Computed values

Formula, System, Functional, Remark, Result
"bilayer In2S3 in the α-In2Se3 structure, fourfold sides facing inward, on the sliding path from AcBbA BcCaB to AcBbA CaAbC stacking", "in-plane lattice strained -2% along both axes, site letters run upward, cations lowercase and anions uppercase", LDA, "not checked against measurements; a layer's own planes slip at some shifts, so it may keep its form only by symmetry; a change to the β form may be easier than sliding", energy barrier for interlayer sliding 17.33 meV per unit cell; interlayer slip barrier per unit interface area 1.424 meV/Å^2
a parallel bilayer of BN sliding from Ab Bc to Ab Ca stacking, "under a vertical pressure of 0.5 GPa, sites lettered from the bottom, anions in capitals", optB86b-vdW, not checked against measurements; this method probably binds layers somewhat too strongly, energy barrier for interlayer sliding 5.07 meV per unit cell; interlayer slip barrier per unit interface area 0.928 meV/Å^2
"WSSe/WSSe bilayer whose lower layer has its Se side up and upper layer its Se side down (S-W-Se then Se-W-S from the bottom), sliding from AbA BcB to AbA CaC", "4 GPa pressure applied perpendicular to the layers, first letter is the lowest site, anion sites in capitals", optB86b-vdW, not checked against measurements; sensitive to the choice of valence shells, energy barrier for interlayer sliding 37.21 meV per unit cell; interlayer slip barrier per unit interface area 4.115 meV/Å^2; interlayer shear strength 1109 MPa